Simulation summary

When the point defect $\mathrm{Va_{Mo}}^{×}$ in TaNb$_2$W$_2$Mo intermetallic in Amm2 (24-atom supercell, referenced to the pure elements) is calculated with PET-MAD-S 1.6 (machine-learned potential), the E$_f$ is 3.18 eV.